## ScHfGa2 in #38
r2SCAN results
bulk modulus B: 107 GPa

## Mg3NiPd2Ga3 in #189
r2SCAN results
bulk modulus B: 98 GPa